Crystal  Symmetry  System  Method  Remark  Result
FeCo2Ni  R3m  (11-20) surface, 3.7 Å film  PBEsol  -  electron work function 4.45 eV
Ca₂MgPt₂ (100)  Immm  t_film = 6.4 Å  HSE06  -  density of states N(E) averaged over approximately EF ± 0.2 eV 0.358 states/eV per atom
RhPtNi₂ (110)  P4mm  t_film = 7.5 Å  PBEsol  -  E_surf 2.46 J m⁻²
CrAl₃ (0001)  P6₃/mmc  t_film = 6.8 Å  PBEsol  -  net spin moment 0.44 μ_B/atom
Cd₃Zn₂Te₄Se  Cm  -  HSE06  -  atomic volume 31.3 A^3/atom
tetragonal BaO2  I4/mmm  Gd substituting for Ba, 1 in 8  r2SCAN  doubtful: the cell isn't fully relaxed  net spin magnetisation per cell 8 Bohr magnetons; highest spin moment of any atom 6.900 Bohr magnetons
Nb2Rh2InSb  I-42d  (110) surface, 4.3 Å film  PBEsol  -  electron work function 4.39 eV
Ti₃Nb₃GeSi₂ (101̄0)  P6̄2m  t_film = 17.7 Å  r2SCAN  -  average nearest-neighbour interatomic distance 2.592 angstrom; extent of the slab's atomic coordinates along the surface normal 16.29 angstrom; shortest interatomic distance d_min 2.512 angstrom
TiPd3  I4/mmm  -  HSEsol  -  density of states N(E) averaged over approximately EF ± 0.2 eV 0.300 states/eV per atom; average band velocity magnitude at EF 5.502 10⁵ m/s
Sr₃RhN₃  P6₃/m  neutral strontium interstitial (Srᵢ), 28-atom host supercell, chemical potentials taken from the elemental phases  r2SCAN  -  defect formation energy 1.65 eV
Fe₄Pt₅Ni  P4/mmm  zinc substituting for iron (ZnFe) (site 2 of 2), doped with 25% zinc  r2SCAN  -  density of states N(E) averaged over approximately EF ± 0.4 eV 0.678 states/eV per atom; spin polarization around the Fermi energy -57.49 %; net spin magnetisation per cell 12.07 Bohr magnetons; highest spin moment of any atom 3.285 Bohr magnetons
Li₂YLuPt₂Ge₂  P4̄m2  -  HSE06  -  enthalpy of mixing ΔH_mix from the F4̄3m end members LiLuPtGe and LiYPtGe 0.12 meV/atom